Computed values

HSE12 predicts that Rb4Li2BiSb (Amm2) (+3% uniaxial strain along [001]) (remark: without LO-TO splitting) has a highest-frequency Γ mode without LO–TO splitting of 417 cm^-1. r2SCAN meta-GGA predicts that Al3B2As5 (Imm2) (-3% biaxial strain parallel to (100)) (remark: without LO-TO splitting) has a highest-frequency Γ mode without LO–TO splitting of 655 cm^-1. HSE12s gives RuO2 (P42/mnm) (remark: without LO-TO splitting) a highest-frequency Γ mode without LO–TO splitting of 754 cm^-1. Experimentally, it has a highest zone-centre phonon of 716 cm⁻¹ (rutile, single crystal, B2g, highest of Raman-active modes only, Raman scattering). GGA-PBEsol gives AlW3 (Pm-3n) (remark: without LO-TO splitting) a highest-frequency Γ mode without LO–TO splitting of 352 cm^-1.